DFT results

At the HSE level, Pt on Mo's site in free-standing monolayer 2H-MoSe2 (remark: such sites, shapes and spins missed their lab check) shows a distance from the Pt atom to its nearest neighbour, Se (charge -1) of 2.43 Å, a Bader charge of the Pt atom (charge -1) of -0.07 e, a distance from the Pt atom to its nearest neighbour, Se (charge -2) of 2.42 Å and a Bader charge of the Pt atom (charge -2) of -0.07 e.